Simulation summary

When Sc₂CoPb (P4/mmm, no. 123) is calculated with PBEsol, the bulk modulus is 76 GPa.